Simulation summary

When gaseous TeOF2 (name: difluorooxotellurium) is calculated with ωB97X-D3(BJ), the zero-point vibrational energy is 0.188 eV.
We ran ωB97X-D3(BJ) on gaseous H2NO⁻ (singlet, anion of: aminoxyl radical) and found that its zero-point vibrational energy is 0.705 eV.
When gaseous TaClBr⁻ (triplet, anion of: bromochlorotantalum) is calculated with ωB97X-D3(BJ) (remark: a ground state's spin is unsure), the zero-point vibrational energy is 0.041 eV.
We ran ωB97X-D3(BJ) on gaseous Ru(CO)(PH3)⁻ (doublet, anion of: carbonyl(phosphine)ruthenium) and found that its zero-point vibrational energy is 0.919 eV, its lowest normal-mode frequency (harmonic) is 59 cm^-1 and its highest harmonic frequency is 2395 cm^-1.
We ran ωB97X-D3(BJ) on gaseous ICl2 (name: iodine dichloride) and found that its zero-point vibrational energy is 0.045 eV.
We ran ωB97X-D3(BJ) on gaseous WCp2⁻ (doublet, anion of: bis(cyclopentadienyl)tungsten) and found that its zero-point vibrational energy is 4.487 eV.
When gaseous SbCl3(PH3) (name: trichloro(phosphine)antimony) is calculated with ωB97X-D3(BJ), the zero-point vibrational energy is 0.810 eV, the lowest normal-mode frequency (harmonic) is 29 cm^-1 and the highest harmonic frequency is 2506 cm^-1.
When gaseous BMe2(OMe) (name: methoxydimethylborane) is calculated with ωB97X-D3(BJ), the zero-point vibrational energy is 3.290 eV.
We ran ωB97X-D3(BJ) on gaseous MnI3 (name: manganese triiodide) and found that its zero-point vibrational energy is 0.052 eV.
When gaseous BaI⁻ (singlet, anion of: barium monoiodide) is calculated with ωB97X-D3(BJ), the zero-point vibrational energy is 0.010 eV and the ω_harm is 164 cm^-1.
When gaseous MnBr(CO)5⁻ (doublet, anion of: bromopentacarbonylmanganese) is calculated with ωB97X-D3(BJ), the zero-point vibrational energy is 1.161 eV.
When gaseous RuCp(CO) (name: carbonyl(cyclopentadienyl)ruthenium) is calculated with ωB97X-D3(BJ), the zero-point vibrational energy is 2.522 eV.
We ran ωB97X-D3(BJ) on gaseous SnClI (name: chloroiodotin) and found that its zero-point vibrational energy is 0.042 eV.
When gaseous Al(NH3)⁺ (singlet, cation of: amminealuminium) is calculated with ωB97X-D3(BJ), the zero-point vibrational energy is 1.029 eV, the lowest normal-mode frequency (harmonic) is 342 cm^-1 and the highest harmonic frequency is 3533 cm^-1.
We ran ωB97X-D3(BJ) on gaseous TeI2⁻ (doublet, anion of: tellurium diiodide) and found that its zero-point vibrational energy is 0.020 eV.
We ran ωB97X-D3(BJ) on gaseous PCl4 (name: phosphorus tetrachloride) and found that its zero-point vibrational energy is 0.172 eV, its lowest normal-mode frequency (harmonic) is 119 cm^-1 and its highest harmonic frequency is 580 cm^-1.